Computed values

Ga2 La1 Ni1 Ru1 (100) (#129), 6.5 Å film / DFT (PBEsol) (remark: doubtful) / density of states within about 0.2 eV of the Fermi level: 0.596 states/eV per atom
In1 La1 Pd1 Pt1 (#160) / DFT (PBEsol) (remark: without LO-TO splitting) / highest zone-center phonon frequency: 178 cm⁻¹